At the PBEsol ΔSCF on r2SCAN+rVV10 geometries level, an N atom (in C4H12HfN2; bonded to 2 C and Hf, and to Hf of the surface) of the adsorbed product of the step O-H* + O-Hf(NMe2)3* → (O)2Hf(NMe2)2* + HNMe2 (earlier: Hf(NMe2)4 binds at O-H and loses NMe2 as HNMe2) on hydroxylated monoclinic HfO2(001) surface (7.6 bridging OH/nm²) (coverage 0.95 per nm²) (remark: not checked against measurements; the product may have lower forms) shows a N 1s XPS peak shift in binding energy, with N bonded to 2 C and one Hf in vapor-phase Hf(NMe2)4 set to zero of 0.02 eV.

According to r2SCAN ΔSCF on r2SCAN+rVV10 geometries, an N atom (bonded to 3 C, and to Si of the surface) of intact adsorbed NMe3 on amorphous SiO2 with 4.1 F per nm² (coverage 0.69 per nm²) (remark: not checked against measurements; one small patch, and a learned potential made the glass; the surface is metastable, as it has a lower form) has a core-level N 1s binding-energy shift (relative to N bonded to 3 C in gaseous NMe3) of 1.96 eV, an initial-state part of the N 1s shift (relative to N bonded to 3 C in gaseous NMe3) of 2.92 eV and a final-state (screening) part of the N 1s shift (relative to N bonded to 3 C in gaseous NMe3) of -0.96 eV.

At the r2SCAN ΔSCF level, the complex formed by aluminum-site silicon and aluminum-site germanium in AlN (charge -2, atom: N with 1 Si at 1.65 Å and 2 Al at 1.82 to 1.83 Å, 1.7 Å from the defect) (remark: such values missed their lab check) shows a ΔEB(N 1s) relative to the perfect crystal of -1.95 eV, a N 1s initial-state CLS vs. defect-free bulk of -1.84 eV and a final-state relaxation contribution to the N 1s BE shift from the perfect-lattice value of -0.11 eV.

According to HSE06 ΔSCF on r2SCAN+rVV10 geometries, an N atom (bonded to 3 C, and to Zn of the surface) of intact adsorbed (3-dimethylaminopropyl)dimethylindium on a-InGaZnO4 with OH coverage of 6.9 nm⁻² (coverage 0.86 per nm²) (remark: not checked against measurements; one small patch, and a learned potential made the glass; the surface is metastable, as it has a lower form; partly dissociated, with a bond stretched by over 18%; a bond of the surface opens) has a core-level N 1s binding-energy shift (relative to N bonded to 3 C and In in gaseous InMe2(dmp)) of -0.61 eV.

At the HSE06 ΔSCF level, an N atom (bonded to 1 H at 1.01 Å and 3 Ga at 1.95 Å; bonded to the added H; 6.3 Å into the Al0.25Ga0.75N from the interface at the Ga face (0001) of GaN) at interstitial H (charge +1; 5.3 Å into the Al0.25Ga0.75N from the interface at the Ga face (0001) of GaN) in a stack of pseudomorphic Al0.25Ga0.75N on GaN(0001) (remark: atoms' shifts narrowly missed their lab check; one small model of the interface; the alloy is an ordered stand-in; includes this model's interface dipole) shows an EB(N 1s) − ⟨EB⟩(N 1s inside defect-free GaN) of 1.16 eV.

According to RPBE ΔSCF on r2SCAN+rVV10 geometries, an N atom (bonded to 3 C, and to Cu of the surface) of intact adsorbed (3-dimethylaminopropyl)dimethylindium on uncovered (111) face of copper (coverage 1.14 per nm²) (remark: not checked against measurements; partly dissociated, with a bond stretched by over 18%; at best metastable, as a reacted form is lower) has a core-level N 1s binding-energy shift (relative to N bonded to 3 C and In in gaseous InMe2(dmp), after adding the adsorbate-free surface's work function) of -1.24 eV.